{"compound": "interstitial As in the amorphous film of an a-Ti₀.₅₀(Si,Ge)0.50/Si₀.₅Ge₀.₅ contact (site 3, 3 Ti, 2 Ge and 2 Si neighbors, sample 17)", "method": "r2SCAN", "volume change on adding the dopant [Å3]": 16.2, "energy remaining after the dopant is removed [eV]": 5e-05, "unrecovered volume change after removing the dopant (magnitude) [Å3]": 0.20}
{"compound": "As dopant occupying Si site 3 in plane 1 of an amorphous Ti₀.₅₀Si₀.₅₀ contact to Si (6 Ti and 2 Si nearest neighbors, sample 11)", "method": "r2SCAN", "volume change on adding the dopant [Å3]": 2.16, "energy remaining after the dopant is removed [eV]": 6e-05, "unrecovered volume change after removing the dopant (magnitude) [Å3]": 0.068}